Simulation summary

| compound | space group | system | functional | remark | result |
|---|---|---|---|---|---|
| MgPd14Sb | P4/mmm | Cd substituting for Pd (site 1 of 5), 1 in 28 | OFR2 | - | D(E) averaged from about 0.4 eV below to about 0.4 eV above EF 1.060 states/eV per atom |
| Ba2Pd5B4 | C2/m, No. 12 | C substitutional on B (9-fold site), 1 in 12 | r²SCAN | - | D(E) averaged from about 0.4 eV below to about 0.4 eV above EF 0.245 states/eV per atom |
| Pd2GaS3 | Cm, No. 8 | - | r2SCAN-L | - | D(E) averaged from about 0.4 eV below to about 0.4 eV above EF 0.330 states/eV per atom |
| MnAgZn | P4/nmm, No. 129 | neutral Mn antisite on the Zn site, 24-atom cell | HISS | - | D(E) averaged from about 0.4 eV below to about 0.4 eV above EF 0.272 states/eV per atom; spin polarization near EF -19.54 %; largest single-site spin moment (m_max) 4.284 μB |
| TaNb2Ge6 | C222, No. 21 | Zr substitutional on Ta, 1 in 4 | r²SCAN | - | D(E) averaged from about 0.4 eV below to about 0.4 eV above EF 0.316 states/eV per atom |
| Ba2Ag4BiAs3 | P-4m2, No. 115 | - | PBEsol | doubtful | D(E) averaged from about 0.4 eV below to about 0.4 eV above EF 0.258 states/eV per atom |
| ZnSn2 | Fm-3m, No. 225 | Li substitutional on Zn, 1 in 8 | r2SCAN+SOC | doubtful | D(E) averaged from about 0.4 eV below to about 0.4 eV above EF 0.307 states/eV per atom |
| ScZr3Zn8 | P3m1, No. 156 | Ta substitutional on Zr (next to 12 Zn and 4 Zr), 1 in 9 | TM | - | D(E) averaged from about 0.4 eV below to about 0.4 eV above EF 0.905 states/eV per atom |
| TaNbMo2 | P4/mmm, No. 123 | - | PBEsol | - | D(E) averaged from about 0.4 eV below to about 0.4 eV above EF 0.689 states/eV per atom |
| Ba2AgGa4Ge3 | C222, No. 21 | - | r2SCAN+D3(BJ) | - | D(E) averaged from about 0.4 eV below to about 0.4 eV above EF 0.318 states/eV per atom |
| CaHgGe | P4/nmm, No. 129 | - | LDA | - | D(E) averaged from about 0.4 eV below to about 0.4 eV above EF 0.309 states/eV per atom |
| Mg3PtPd2Zn3 | P-62m | neutral O interstitial, 27-atom cell | r²SCAN | - | D(E) averaged from about 0.4 eV below to about 0.4 eV above EF 0.289 states/eV per atom |
| Ag2SnSb | P21/m | - | r²SCAN | - | D(E) averaged from about 0.4 eV below to about 0.4 eV above EF 0.346 states/eV per atom |
| B1 chromium nitride | - | Si substitutional on Cr, 1 in 16 | BEEF-vdW | not the ground state | D(E) averaged from about 0.4 eV below to about 0.4 eV above EF 0.829 states/eV per atom; spin polarization near EF 51.91 %; largest single-site spin moment (m_max) 2.165 μB |
| MnP-type molybdenum monoarsenide | - | - | optB88-vdW | - | D(E) averaged from about 0.4 eV below to about 0.4 eV above EF 0.704 states/eV per atom |
| sudovikovite (platinum diselenide) | - | - | r2SCAN-L | - | D(E) averaged from about 0.4 eV below to about 0.4 eV above EF 0.236 states/eV per atom |
| La2Pd4NiSb3 | P-4m2, No. 115 | neutral Pd monovacancy (site 2 of 3), 30-atom cell | PBEsol | - | D(E) averaged from about 0.4 eV below to about 0.4 eV above EF 0.791 states/eV per atom |
| Sc2RhGa3 | P6_3/mmc, No. 194 | Cd substitutional on Ga, 1 in 18 | SG4 | doubtful: the average over energy may be far from the value at the Fermi level itself, and can even change the other way | D(E) averaged from about 0.4 eV below to about 0.4 eV above EF 0.605 states/eV per atom |
| Hf5CuZn4 | P4/mmm | - | BEEF-vdW | - | D(E) averaged from about 0.4 eV below to about 0.4 eV above EF 0.678 states/eV per atom |
| MoVS2Se2 | P-6m2, No. 187 | neutral Mo antisite on the Se site, 24-atom cell | r2SCAN+rVV10 | doubtful | D(E) averaged from about 0.4 eV below to about 0.4 eV above EF 0.376 states/eV per atom; spin polarization near EF 7.41 %; total spin moment ms of the cell 3.784 μB; largest single-site spin moment (m_max) 2.229 μB |
| SrRhIrGe2 | F222, No. 22 | - | vdW-DF-C09 | - | D(E) averaged from about 0.4 eV below to about 0.4 eV above EF 0.323 states/eV per atom |
| Mg3Zr3Sc | Cmcm | - | r²SCAN | - | D(E) averaged from about 0.4 eV below to about 0.4 eV above EF 0.677 states/eV per atom; mixing enthalpy with respect to I4/mmm Mg3Zr4 and I4/mmm Mg3Sc4 -15.87 meV atom⁻¹ |
| Mn3Fe8Si5 | Pm-3m, No. 221 | neutral Si monovacancy (site 3 of 3), 32-atom cell | HSE06 | - | D(E) averaged from about 0.4 eV below to about 0.4 eV above EF 0.359 states/eV per atom; spin polarization near EF -18.22 %; total spin moment ms of the cell 52.29 μB; largest single-site spin moment (m_max) 3.260 μB |
| Ti3Pd5 | P4/mmm, No. 123 | Sr substitutional on Ti (next to 10 Pd and 4 Ti), 1 in 12 | r²SCAN | - | D(E) averaged from about 0.4 eV below to about 0.4 eV above EF 0.727 states/eV per atom |
| Ti5Co6Cu | C2/m | - | PBEsol | - | D(E) averaged from about 0.4 eV below to about 0.4 eV above EF 0.920 states/eV per atom |
| Ir2NiCu2Al3 | Cmm2, No. 35 | neutral N interstitial, 32-atom cell | PBEsol | - | D(E) averaged from about 0.4 eV below to about 0.4 eV above EF 0.505 states/eV per atom |
| Mo6PtAl | P-4m2, No. 115 | neutral Pt monovacancy, 32-atom cell | r2SCAN+SOC | - | D(E) averaged from about 0.4 eV below to about 0.4 eV above EF 0.696 states/eV per atom |
| Sc2Rh6B | Fm-3m | neutral Rh vacancy, 36-atom cell | HSE06 | - | D(E) averaged from about 0.4 eV below to about 0.4 eV above EF 0.551 states/eV per atom |
| Ta2MoGa | P4/mmm, No. 123 | Al substitutional on Ga, 1 in 8 | r²SCAN | - | D(E) averaged from about 0.4 eV below to about 0.4 eV above EF 0.530 states/eV per atom |
| Sr2LuWO6 | C2/m, No. 12 | neutral Sr self-interstitial, 30-atom cell | PBEsol | - | D(E) averaged from about 0.4 eV below to about 0.4 eV above EF 0.402 states/eV per atom |
| Pd2AuGa2 | P4/mbm, No. 127 | Cd substitutional on Au, 1 in 6 | r2SCAN+SOC | doubtful | D(E) averaged from about 0.4 eV below to about 0.4 eV above EF 0.256 states/eV per atom |
| Ge3Te4 | C2/m | - | mTASK | - | D(E) averaged from about 0.4 eV below to about 0.4 eV above EF 0.342 states/eV per atom |